Calculations on Se_Si-V_Si in c-Si (charge 0, spin 1, about C3v symmetry, nucleus: Se with 3 Si at 2.43 Å, part of the defect, 3.71 Å from the atom with the most spin) with DD-PBE0 on HSE06 geometries (remark: the ground state is unsure) yield an atomic spin population (Voronoi partitioning) of 0.019 electrons.